First-principles data

Formula, System, Theory, Remark, Optical effective mass of holes m*_opt [m_0], Unscreened free-carrier plasma energy [eV]
hexagonal GaN (P63mc) with Mg substituting for 6.25% of the Ga atoms (2.7×10²¹ cm⁻³), "neutral dopants in a periodic supercell, undoped r2SCAN lattice parameters, without SOC", r2SCAN, "the same calculation in HSE06 missed its lab check; the mass is rough, as the band is strongly mixed", 1.87, 1.42
hexagonal GaN (P63mc) with Be substituting for 6.25% of the Ga atoms (2.7×10²¹ cm⁻³), "neutral dopants in a periodic supercell, undoped r2SCAN lattice parameters, without SOC", TASK on r2SCAN geometries, the same calculation in HSE06 missed its lab check, 1.46, 1.61
Si3Ge (P-4m2) with In on 6.25% of the Ge sites (7.5×10²⁰ cm⁻³), "ordered alloy, periodic array of neutral dopants, at the undoped r2SCAN lattice, no spin-orbit coupling", TASK on r2SCAN geometries, the same calculation in HSE06 missed its lab check, 0.325, 1.79
"Si3Ge:In (P-4m2, 12.5% of Ge sites, [In] = 1.5×10²¹ cm⁻³)", "chemically ordered alloy, periodic neutral impurities, r2SCAN lattice of the undoped host, spin-orbit coupling neglected", TASK on r2SCAN geometries, "the same calculation in HSE06 missed its lab check; the mass is rough, as the band is strongly mixed", 0.351, 2.43
SiGe (F-43m) with Ga on 6.25% of the Si sites (1.5×10²¹ cm⁻³), "ordered alloy, periodic array of neutral dopants, at the undoped r2SCAN lattice, no spin-orbit coupling", LAK on r2SCAN geometries, the same calculation in HSE06 missed its lab check, 0.361, 2.37
2H-MoS2 (space group P63/mmc) with As replacing 2.08% of the S atoms (7.7×10²⁰ cm⁻³), "non-SOC calculation, bulk layered phase, ordered array of charge-neutral dopants, undoped lattice constants from r2SCAN+rVV10", r2SCAN on r2SCAN+rVV10 geometries, the same calculation in HSE06 missed its lab check, 0.892, 1.09
4H-SiC (P63mc) doped with aluminum to 3.0×10²¹ cm⁻³ (6.25% of the silicon sites), "periodic neutral impurity centers of 3m symmetry, hexagonal site with a first shell of 4 C, pristine r2SCAN lattice vectors, non-SOC calculation", LAK on r2SCAN geometries, "the same calculation in HSE06 missed its lab check; another form is close in energy, and other methods may prefer it; the mass is rough, as the band is strongly mixed", 1.39, 1.73
"As-doped 2H-WSe2 (P63/mmc, 6.25% of Se sites substituted, 2.0×10²¹ cm⁻³)", "non-SOC calculation, bulk layered phase, ordered array of charge-neutral dopants, undoped lattice constants from r2SCAN+rVV10", HSE06 on r2SCAN+rVV10 geometries, this method missed its lab check; the sampled k-points may miss some valleys, 0.772, 1.90
"Si3Ge:Al (P-4m2, 4.17% of Si sites, [Al] = 1.5×10²¹ cm⁻³)", "ordered alloy, periodic array of neutral dopants, site beside 2 Si and 2 Ge, at the undoped r2SCAN lattice, site symmetry mm2, no spin-orbit coupling", LAK on r2SCAN geometries, "the same calculation in HSE06 missed its lab check; another form is close in energy, and other methods may prefer it", 0.395, 2.29